DFT results

monoclinic Na2GeS3 (space group P21/c), point defect Ga_Ge, doped with 25% gallium by PBEsol+D3(BJ) → total spin moment ms of the cell 0.905 Bohr magnetons, maximum local spin moment 0.196 Bohr magnetons
trigonal V2W3C2N3 (space group P3m1), point defect Mo_W (site 3 of 3), sublattice concentration 1/12 by PET-OMat-S (machine-learned potential) → substitution energy -0.25 eV
orthorhombic Ta2W (space group Cmcm) by mBEEF (remark: doubtful: it includes the strain energy of another functional's geometry) → ΔEf -0.06 eV atom⁻¹
tetragonal Tl3CoCl5 (space group I4/mcm), point defect V_Cl^{0} (4-fold site), pure-element reservoirs, 36-atom supercell by DFT (PBEsol) (remark: doubtful: it relaxed to a cell whose proportions differ from the given one's by over 8%) → defect formation energy 1.88 eV
AgPbTeF (space group P4/nmm) by DFT (PBEsol) → atomic volume 21.7 A^3/atom
triclinic SnGeTe3S (space group P1) by PET-MAD-S 1.6+D3(BJ) (machine-learned potential) → elastic-constant Debye temperature TD 161.4 K
pyrite-type SiN2(001), thickness t = 6.7 Å by HSEsol → calculated Eg^dir 4.647 eV
Pd2Ga2Al, thin film exposing the (10-10) face, thickness: approx. 11 Å, indexing: ordered cell, substitution: Zn for outermost Ga by hybrid DFT (HSE06) → calculated band gap Eg 0.00 eV
orthorhombic Pd2Cu3Ga8(010) (space group Cmmm), thickness t = 6.1 Å by r2SCAN+SOC → calculated band gap Eg 0.00 eV
A15 V3Sb (space group Pm-3n) by PBEsol+DMFT → maximum dynamically screened moment of a d shell in the paramagnetic state 0.184 Bohr magnetons, highest instantaneous on-site magnetic moment of the d electrons 1.907 Bohr magnetons
tetragonal NbRh (space group P4/mmm), point defect Ta_Rh, sublattice concentration 1/16 by MACE-MPA-0 (machine-learned potential) → substitution energy 1.50 eV
cubic PdPS (space group P213), point defect Pd_S^{0}, pure-element reservoirs, 24-atom supercell by hybrid DFT (HSE06) (remark: doubtful: it includes the strain energy of another functional's geometry) → defect formation energy 1.13 eV